Simulation summary

PBEsol run on Mo2GaC (R3m), Mn_Mo center (site 1 of 2), x_Mn = 12.5% finished: N(E) within ~0.4 eV of EF = 0.551 states/eV per atom, spin polarization P close to the Fermi level = 1.78 %, total spin moment ms of the cell = 2.408 μB, largest local spin magnetic moment μ_spin = 2.211 μB